First-principles data

With MS2, we obtain for the (110) surface of RbKNaSb in F-43m (8.6 Å film) an electron affinity of 1.7 eV.
With GGA-PBEsol, we obtain for the (112̄0) surface plane of Li₂BaSrSb₂ in P3̄m1 (slab thickness = 4.8 Å) a calculated direct band gap of 0.771 eV.
With HSE06 hybrid DFT, we obtain for a neutral Al-on-Ag antisite (Al_Ag) (site 3 of 4) in Ag₈Al₃ in C2/m (33-atom cell, Al-rich growth conditions) (remark: doubtful: it includes the strain energy of another functional's geometry) a defect formation enthalpy ΔH_f of -0.1 eV.
With r2SCAN meta-GGA, we obtain for a vanadium-on-Fe substitution in FePt₃ in P4/mmm (substituted fraction x = 1/8) (remark: doubtful) an energy of substitution of -1.0 eV.
With r2SCAN meta-GGA, we obtain for a P-on-C substitution (P_C) (site 1 of 7) in Nb₂W₂Mo₃C₇ in P3m1 (14.3% P doping) a DOS within ~0.4 eV of E_F of 0.321 states/eV per atom.
Calculations on a neutral interstitial C atom (Cᵢ) in Re₄Al₁₁ in P1̄ (30-atom cell, Re-rich growth conditions) with HSE06 hybrid DFT (remark: doubtful: it includes the strain energy of another functional's geometry) yield a defect formation enthalpy ΔH_f of 1.8 eV.
Calculations on Zr₆GaAl in P6̄m2 with rev-vdW-DF2 yield a DOS within ~0.4 eV of E_F of 0.879 states/eV per atom.
With GGA-PBEsol, we obtain for the (112̄0) surface plane of Hf₆ZrTi₂ in P6/mmm (slab thickness = 9.7 Å) a γ_surf of 1.9 J/m2.
Calculations on a neutral Ga vacancy defect (Vac_Ga) in Sc₄Rh₂PtGa in R3̄m (32-atom host supercell, chemical potentials taken from the elemental phases) with r2SCAN meta-GGA yield a defect formation enthalpy ΔH_f of 1.3 eV.
With PET-OMat-S (machine-learned potential), we obtain for the (100) surface plane of BaPtIn₃ in I4mm (slab thickness = 4.8 Å) a γ_surf of 0.6 J/m2.
With CHGNet 0.3.0 (machine-learned potential), we obtain for Sr₂Ag₂NiO₂Se₂ in I4/mmm (remark: without LO-TO splitting) a highest optical phonon frequency at Γ of 491 cm^-1.
With HSE06 hybrid DFT, we obtain for the (101̄0) surface plane of Ti₃In₃Al₂ in P6̄2m (slab thickness = 19.2 Å) (remark: doubtful: it includes the strain energy of another functional's geometry) a γ_surf of 1.4 J/m2.
Calculations on the (112̄0) surface plane of La₂FePdO₆ in R3̄ (slab thickness = 5.6 Å) with r2SCAN meta-GGA (remark: not the ground state) yield a γ_surf of 0.8 J/m2.
Calculations on a P-on-Ga substitution (P_Ga) in Ga₂S₂Te in I4₁md (substituted fraction x = 1/12) with DD-r2SCANH yield a calculated widest band gap in the vicinity of the Fermi level of 2.786 eV and a calculated ε(lowest unoccupied) − ε(highest occupied) of 2.786 eV.
Calculations on the (100) surface of Sr2ZnPAs in Cmc21 (6.3 Å film) with HSE06 hybrid DFT yield a calculated bandgap energy of 0.8 eV.
With HSE06+D3(BJ), we obtain for a Sb-on-S substitution (Sb_S) (site 1 of 7) in TaMo₃S₇Te in P3m1 (substituted fraction x = 1/28) a DOS within ~0.4 eV of E_F of 0.115 states/eV per atom.
Calculations on MgPd₄Sn₂ in R3̄m with r2SCAN meta-GGA yield a unit-cell parameter a of 4.461 Å and a c-axis lattice parameter of 21.89 Å.
With HSE03, we obtain for La₂PtSi₂ in C2/m a DOS within ~0.2 eV of E_F of 0.422 states/eV per atom.
With HSE06 hybrid DFT, we obtain for the (110) surface plane of Hf₂NiC in Cmcm (slab thickness = 16.4 Å) (remark: doubtful: it includes the strain energy of another functional's geometry) a γ_surf of 2.7 J/m2.
Calculations on a neutral Sr-on-Cu antisite (Sr_Cu) in SrCuGe in P4/nmm (calculated in a cell of 24 atoms) with HSE06 hybrid DFT yield a DOS within ~0.4 eV of E_F of 0.441 states/eV per atom.
With AM05, we obtain for MgAgPdAl₂ in P1̄ a DOS within ~0.4 eV of E_F of 0.273 states/eV per atom.
With r2SCAN+rVV10, we obtain for the (112̄0) surface plane of ScAuSi in P6̄m2 (slab thickness = 8.4 Å) a DOS within ~0.2 eV of E_F of 0.502 states/eV per atom.
With SevenNet-0 (machine-learned potential), we obtain for La2YScO6 in P21/c (remark: without LO-TO splitting) a highest optical phonon frequency at Γ of 602 cm^-1.
Calculations on a Re-on-Mo substitution (Re_Mo) (site 2 of 4) in a sheet of TiMo₄S₈Se₂ (substituted fraction x = 1/8) with GGA-PBEsol (remark: doubtful) yield a work function Φ of 5.5 eV.